formula  symmetry  system  theory  shear elastic modulus [GPa]  Young modulus [GPa]
monoclinic NiHfB2O6  P2/c  -  r2SCAN+U  88  226
orthorhombic Sn2HfO6  Pmma  -  r2SCAN  101  262
triclinic Ir7FeLa16O48  P-1  -  r2SCAN  37  98
tetragonal PtZn2O4  P4122  -  r2SCAN  59  160
trigonal Cr2Ni5O8  P-3  -  r2SCAN  104  268
hexagonal Nb4CN3  P-6m2  -  r2SCAN  200  495
tetragonal SnZnLi2Te4  I-4  -  r2SCAN+rVV10  13  33
orthorhombic VThB2  Pnma  -  r2SCAN  84  207
monoclinic Ho2Ge2O7  C2/m  -  r2SCAN  52  139
hexagonal Ta2Hf7C6Te3  P63/mcm  -  r2SCAN  114  282
monoclinic Mo3RbO6  P21/m  -  r2SCAN  41  104
tetragonal BiTi2  I4/mmm  spin-restricted  r2SCAN+rVV10  28.5  77.7
tetragonal Os2LaGe2  I4/mmm  -  r2SCAN  69  177
trigonal Au7MgK4  P-3m1  -  r2SCAN  14  37
trigonal Sn2In5Sc3Zn2O18  P3  -  r2SCAN  75  198
orthorhombic CrCs2O4  Pnma  -  r2SCAN  12  31
cubic NiV6Ge  Pm-3  -  PBEsol  93  243
CsThIr4Ge4  P4/nmm  -  r2SCAN  39  97
orthorhombic Ga37Zn17V9Ti9  Immm  -  r2SCAN  69  171
anti-CdI2-type Ti2O  P-3m1  -  PBEsol  110  278
rhombohedral Al2PtLi2  R-3m  -  PBEsol  57  141
orthorhombic NbAgO2F2  Cmmm  -  r2SCAN  22  62
orthorhombic CuY2KSe4  Cmcm  -  r2SCAN+rVV10  29  74
Hf11N15  C2/m  -  r2SCAN  105  263